ordered BiSbSe0.5Te2.5 in No. 10; HSE06+D3; theoretical E_g 0.47 eV
ZnAg2Br4 in No. 111; DFT-r2SCAN; hole effective mass m_h* harmonically averaged over directions 1.004 m_e; isotropic shear modulus μ (Hill approximation) 4.11 GPa; Young's modulus (Voigt–Reuss–Hill average) 11.35 GPa; stiffness matrix element C11 20.54 GPa; stiffness matrix element C12 10.47 GPa; stiffness matrix element C13 16.57 GPa
Sn4RhLa2(110) slab in No. 38, film thickness 8.1 Å; DFT (LDA); WF 3.81 eV
ordered In0.2Al0.8P0.4As0.6 in No. 8; HISS; theoretical largest E_g near the Fermi energy 2.408 eV; theoretical energy separation between the highest filled and lowest empty states 2.408 eV
Li2CdSiS4 in I-4; DFT-HSE06; average electron effective mass 0.36 m_e
Au2CaSr2 in No. 127, neutral Sr antisite on the Ca site (Sr_Ca), 40-site supercell; DFT-r2SCAN; mean radial displacement of the defect's first coordination shell (positive outward) 0.067 angstrom; maximum host-atom displacement 0.067 angstrom
SnZrSe4 in No. 13, isolated sheet, 2 ML; HSEsol; theoretical E_g 1.07 eV
NiPdPtFe(11-20) slab in No. 160, film thickness 5.3 Å; DFT-HSE06; net magnetization 1.22 μB per atom
Ti2WNbO8 in No. 47, In substituting for Ti (In_Ti) (site 1 of 2), 1 in every 6 substituted; PBEsol+DMFT; largest persistent d-electron local moment in the paramagnet 0.106 Bohr magnetons; maximum equal-time d-shell moment 1.387 Bohr magnetons
ordered SnGe0.5Si1.5N4 in No. 160, Bi substituting for Sn (Bi_Sn) (4-fold site), 1 in every 4 substituted; DFT-PBEsol (remark: doubtful); total magnetization of the cell 0.151 Bohr magnetons; maximum atom-resolved spin moment 0.040 Bohr magnetons
La2CaSe4 in No. 10, neutral Ca antisite on the La site (Ca_La) (site 1 of 2), 28-site supercell; DFT-r2SCAN; mean radial displacement of the defect's first coordination shell (positive outward) -0.043 angstrom; maximum host-atom displacement 0.049 angstrom
Sn3La5Br in No. 193, neutral Sn antisite on the Br site (Sn_Br), 36-site supercell; r2SCAN+rVV10; electronic DOS in a window of about ±0.4 eV centered on the Fermi energy 0.783 states/eV per atom
AlB2-type chromium diboride(10-11) slab, film thickness 7.7 Å; TM; WF 5.03 eV [lab value: CrB2 (P6/mmm): work function = 3.36 eV]
ZnPd5P in No. 123, neutral native Pd interstitial (Pd_i), relative to the pure elements, supercell of 28 atoms; r2SCAN+rVV10; defect formation enthalpy ΔH_f 2.14 eV
CuNiCo2 in No. 119, neutral vacant Co site (Va_Co) (site 2 of 2), 32-site supercell; DFT-PBEsol; electronic DOS in a window of about ±0.4 eV centered on the Fermi energy 1.187 states/eV per atom; electron spin polarization in an energy window around E_F -68.42 %; total magnetization of the cell 29.56 Bohr magnetons; maximum atom-resolved spin moment 1.782 Bohr magnetons
PdNbZr2 in No. 123, neutral Zr antisite on the Pd site (Zr_Pd), relative to the pure elements, supercell of 32 atoms; PET-OMAD-S (machine-learned potential); defect formation enthalpy ΔH_f 1.97 eV
CuLi5O4(100) slab in No. 2, film thickness 13.2 Å; DFT-PBEsol; ionization potential (IP) 4.28 eV
Cs2VOF5 in I4mm, (100) surface, 9.3 Å film; DFT-HSE06; theoretical E_g 4.57 eV
CuFeZr3(100) slab in No. 12, film thickness 7.8 Å; PET-OMat-S (machine-learned potential) (remark: doubtful); E_surf 1.44 J/m2
WZn2O4(001) slab in No. 15, film thickness 8.7 Å; WC (remark: doubtful: the cells may differ in a second way, such as a distortion that only some of them made, so their differences needn't come from the stated change); EA 3.34 eV
TiCsSeS2(110) slab in No. 2, film thickness 10.3 Å; DFT (LDA); ionization potential (IP) 4.01 eV
ordered BaPdSe1.5S0.5 in No. 6; DFT-PBEsol; V/N 26.8 Å³ per atom
V2NiSe6 in No. 12, isolated sheet, 1-layer-thick film; rVV10; electronic DOS in a window of about ±0.2 eV centered on the Fermi energy 0.329 states/eV per atom
SnZnSc(001) slab in No. 62, film thickness 12.3 Å; DFT-PBEsol; electronic DOS in a window of about ±0.2 eV centered on the Fermi energy 0.537 states/eV per atom
GaCu2La2 in No. 127; DFT-HSE06 (remark: doubtful: it includes the strain energy of another functional's geometry); heat of formation -0.33 eV atom⁻¹
TiWSi in Pnma, (100) surface, 10.0 Å film; r2SCAN+SOC; E_surf 3.27 J/m2
Cd4Mg2Se5Te in No. 156, Zn substituting for Mg (Zn_Mg) (next to 3 Se and 1 Te), 1 in every 8 substituted; DFT-HSE06 (remark: doubtful: it includes the strain energy of another functional's geometry); energy of substitution 1.23 eV
Pt5Mo3 in No. 65; v2-sregTM; electronic DOS in a window of about ±0.4 eV centered on the Fermi energy 1.048 states/eV per atom
Ir3Se2Te4(110) slab in No. 12, film thickness 3.9 Å; N12; WF 4.39 eV
ZnSr2SeO6 in No. 225; LAK (remark: doubtful); hole effective mass m_h* harmonically averaged over directions 1.160 m_e
La3Au2Ag3 in P-62m; DFT-PBEsol; electronic DOS in a window of about ±0.4 eV centered on the Fermi energy 0.740 states/eV per atom
WTiO4 in P21212, (100) surface, 9.3 Å film; DFT-r2SCAN; ionization potential (IP) 5.49 eV